## Al4NiRh2 (space group R-3m), (0001)-plane biaxial strain: -4.5%, cell clamped out of plane
GGA-PBEsol results
DOS within ~0.2 eV of E_F: 0.246 states/eV per atom
ΔE vs. the undeformed cell: 79.43 meV per atom
average in-plane stress (σ_xx + σ_yy)/2 (tensile > 0): -22.32 GPa

## AuCu3-type Pd3Y
r²SCAN results
DOS within ~0.2 eV of E_F: 0.424 states/eV per atom
mean Fermi speed: 5.036 10⁵ m/s
Hill-averaged shear modulus G_H: 58.82 GPa
Hill Young's modulus E_H: 154.5 GPa
single-crystal elastic constant C11: 195.4 GPa
single-crystal elastic constant C12: 109.5 GPa

## NiPt6Fe (space group P4/mmm)
DFT-LDA results
DOS within ~0.2 eV of E_F: 1.178 states/eV per atom
largest local spin magnetic moment μ_spin: 2.983 Bohr magnetons

## Ti4AlSnC2 (space group P-6m2)
LAK results
DOS within ~0.2 eV of E_F: 0.339 states/eV per atom

## Pt4Ba2GeSb3 (space group P-4m2)
r²SCAN results
remark: doubtful
DOS within ~0.2 eV of E_F: 0.526 states/eV per atom

## VLiCs2I6 (space group P-3m1), under uniaxial strain of +2% in the [0001] direction
vdW-DF2 results
DOS within ~0.2 eV of E_F: 0.724 states/eV per atom
degree of spin polarisation around E_F: 99.31 %
largest local spin magnetic moment μ_spin: 2.188 Bohr magnetons
ΔE vs. the undeformed cell: 1.292 meV per atom
uniaxial stress σ (positive in tension): 0.470 GPa

## GaRhLi2 (space group F-43m), -1.2% biaxial strain parallel to (001)
N12 results
DOS within ~0.2 eV of E_F: 0.333 states/eV per atom
mean Fermi speed: 7.673 10⁵ m/s
ΔE vs. the undeformed cell: 1.327 meV per atom
average in-plane stress (σ_xx + σ_yy)/2 (tensile > 0): -1.133 GPa

## Ni5Sn2 (space group P4/mmm), on the lattice of Pt5Sn2
GGA-PBEsol results
DOS within ~0.2 eV of E_F: 0.676 states/eV per atom
Hill-averaged shear modulus G_H: 23.76 GPa
Hill Young's modulus E_H: 55.92 GPa
single-crystal elastic constant C11: 53.79 GPa
single-crystal elastic constant C12: 10.52 GPa
single-crystal elastic constant C13: 19.25 GPa

## Pt3PdCo4 (space group P4mm)
PBEsol+SOC results
DOS within ~0.2 eV of E_F: 1.029 states/eV per atom
largest local spin magnetic moment μ_spin: 1.840 Bohr magnetons
largest orbital moment magnitude on any atom: 0.077 Bohr magnetons

## Nb2BiKO6 (space group I-42m)
DFT-LDA results
DOS within ~0.2 eV of E_F: 0.317 states/eV per atom

## Pt6Zr2B (space group Fm-3m), in the V2Pt6B lattice
r²SCAN+SOC results
DOS within ~0.2 eV of E_F: 1.022 states/eV per atom

## GaIn2S (space group Cmcm), -1% biaxial strain parallel to (010)
r²SCAN results
DOS within ~0.2 eV of E_F: 0.342 states/eV per atom
average in-plane stress (σ_xx + σ_yy)/2 (tensile > 0): -0.996 GPa